Computed values

compound & symmetry & method & result \\
\hline
Zn2 Zr3 & No. 123 & r2SCAN meta-GGA & elastic stiffness constant C11 155 GPa; elastic stiffness constant C12 78.3 GPa; elastic stiffness constant C13 93.1 GPa; elastic stiffness constant C33 134 GPa; elastic stiffness constant C44 76.7 GPa; elastic stiffness constant C66 57.6 GPa \\
CaLa2Rh4As3 & P-4m2 & r2SCAN meta-GGA & formation energy -1.0 eV atom⁻¹ \\